Computed values

With r²SCAN+SOC, we obtain for a neutral Mo-on-Ir antisite defect (Mo_Ir) in ZrTiMoIr (F-43m) (32-atom cell, from the pure elements) a ΔEf of 2.5 eV. With r²SCAN+SOC, we obtain for a neutral Al-on-Nb antisite in TaNbCu3Al3 (P4mm) (32-atom cell, from the pure elements) (remark: doubtful: it includes the strain energy of another functional's geometry) a ΔEf of -0.5 eV. Calculations on a neutral Sc-on-La antisite defect (Sc_La) in LaScO3 (P21/m) (30-atom cell, from the pure elements) with SevenNet-0+D3(BJ) (machine-learned potential) yield a ΔEf of 1.1 eV. Calculations on a neutral Hg self-interstitial (Hg_i) in BeCdHg6Se8 (P-42m) (32-atom cell, from the pure elements) with DFT-HSE06 (remark: doubtful: it includes the strain energy of another functional's geometry) yield a ΔEf of 2.2 eV. With DFT-PBEsol, we obtain for a neutral vacant As site (Va_As) (site 2 of 7) in Ga2Al5As7 (R3m) (42-atom cell, from the pure elements) a ΔEf of 3.2 eV. Calculations on a neutral vacant Ta site (Va_Ta) in Ta2VFe3 (P63/mmc) (36-atom cell, from the pure elements) with vdW-DF2 (remark: doubtful: it includes the strain energy of another functional's geometry) yield a ΔEf of 2.5 eV. With MACE-MPA-0 (machine-learned potential), we obtain for a neutral vacant Al site (Va_Al) (site 5 of 6) in Al6P2As3Sb (P3m1) (48-atom cell, from the pure elements) a ΔEf of 3.5 eV. With SevenNet-0 (machine-learned potential), we obtain for a neutral vacant Si site (Va_Si) in Sc2CoSi2 (P4/mbm) (30-atom cell, from the pure elements) a ΔEf of 2.6 eV.